Calculations on Ca on Ga's site next to Cd on Ga's site in wurtzite GaN (space group P63mc) (charge +1, spin 3/2, about C1 symmetry, nucleus: Ca with 4 N at 2.19 to 2.26 Å, part of the defect, 2.26 Å from the atom with the most spin) with HSE06 hybrid DFT (remark: a state with opposed spins is lower; the ground state is unsure) yield a quadrupole coupling eQVzz/h of ⁴³Ca of -2.91 MHz, a field-gradient asymmetry η of 0.87, a net spin on the atom (in its Voronoi cell) of 0.069 electrons, a net s spin on the atom (in its PAW sphere) of 0.009 electrons, a net p spin on the atom (in its PAW sphere) of 0.016 electrons and a net d spin on the atom (in its PAW sphere) of 0.046 electrons.

With DD-PBE0 on HSE06 geometries, we obtain for a defect pair of a Si-for-Al substitution and a Ca-for-Al substitution in alpha-Al2O3 (space group R-3c) (charge -1, spin 1/2, about C1 symmetry, nucleus: Ca with 6 O at 2.06 to 2.29 Å, part of the defect, 3.1 Å from the atom with the most spin) (remark: this charge is never the stable one) a quadrupole coupling eQVzz/h of ⁴³Ca of -4.29 MHz and a net spin on the atom (in its Voronoi cell) of 0.000 electrons.

With HSE06 hybrid DFT, we obtain for a defect pair of H at an interstitial site and a Ca-for-Y substitution in cubic Y2O3 (space group Ia-3) (charge -1, spin 1/2, on the Y site with 6 O at a mean 2.28 Å, about C1 symmetry, nucleus: Ca with 6 O at 2.36 to 2.38 Å, part of the defect, 4.15 Å from the atom with the most spin) (remark: this charge is never the stable one) a quadrupole coupling eQVzz/h of ⁴³Ca of -3.77 MHz, a field-gradient asymmetry η of 0.07, a net spin on the atom (in its Voronoi cell) of 0.003 electrons, a net s spin on the atom (in its PAW sphere) of 0.001 electrons, a net p spin on the atom (in its PAW sphere) of 0.001 electrons and a net d spin on the atom (in its PAW sphere) of 0.001 electrons.